DFT results

We ran HSE06 on TaW3Mo4Ru4Pt4 (Immm) and found that its V/N is 14.8 Å³ per atom.
When Pb2Se3 (R-3c) is calculated with vdW-DF3-opt2, the electronic density of states near the Fermi level (within about 0.2 eV) is 0.905 states/eV per atom.
When FNS (P4̄2₁c) is calculated with HSE06+D3(BJ) (remark: doubtful: differences from other cells or methods may come from unequal k-meshes, smearings or other settings), the computed VBM–CBM gap is 4.78 eV.
We ran HSE06 on Sc2Ru4GaIn (P4/mmm) and found that its electronic density of states near the Fermi level (within about 0.2 eV) is 0.696 states/eV per atom.